Computed values

Formula; Case; Method; Remark; Result
(2×1) Si(001) with H termination everywhere else; "loss peak (mostly the Ge-H stretch of GeH2 bonded to two Si) in the infrared difference spectrum (after less before, reacting groups only, field normal to the surface, 20 cm-1 line width) of the step Cl* + H* → HCl(g) (with one atom from each of two neighbouring top atoms that aren't dimerised (SiH-Cl and GeH-H); each site atom also has an outer H), A_cell = 2.4 nm²"; r2SCAN+rVV10; the product may have lower forms; ω_harm 2091 cm^-1
amorphous SiO2 with a surface OH density of 4.1 nm⁻²; "band of the Si-O stretch of OH bonded to Si (mixed with the motion of the slab's own bonds; the lower in wavenumber of 2 such; one mode per cell) at the reacting site before the step O-H* + SiCl4 → O-SiCl3* + HCl, A_cell = 1.5 nm²"; r2SCAN+rVV10; "such values missed their lab check in r2SCAN+rVV10; one small patch, and a learned potential made the glass; less sure, as it couples to atoms that were held"; "ω_harm 924 cm^-1; harmonic vibrational frequency upon H-to-D isotopic substitution 907 cm^-1"